[r2SCAN] MgMn2FeC (space group P4/mmm, no. 123): average Bader charge of Mg = 1.53 e, average Bader charge of Mn = 0.17 e, average Bader charge of Fe = -0.10 e, average Bader charge of C = -1.75 e
[r2SCAN] Tl3Sc3HfS8 (space group R-3m): average Bader charge of Tl = 0.66 e, average Bader charge of Sc = 1.88 e, average Bader charge of Hf = 2.26 e, average Bader charge of S = -1.23 e
[r2SCAN] Sm3Mn4Sn4 (space group Immm): average Bader charge of Sm = 1.42 e, average Bader charge of Mn = 0.23 e, average Bader charge of Sn = -1.29 e
[r2SCAN+rVV10] Rb2GdCl5 (space group Pnma, no. 62): average Bader charge of Rb = 0.86 e, average Bader charge of Gd = 2.12 e, average Bader charge of Cl = -0.77 e